At the DFT-PBEsol level, FeCo$_2$Sn$_3$ in Cmmm, No. 65 (-1% uniaxial deformation along [100]) shows a cell parameter a of 5.200 Å, a b-axis lattice constant of 9.005 Å, a lattice parameter c of 4.235 Å, a theoretical density of 8.873 g/cc, a mean nearest-neighbour distance of 2.596 Å and a minimum first-shell distance around Fe of 2.598 Å.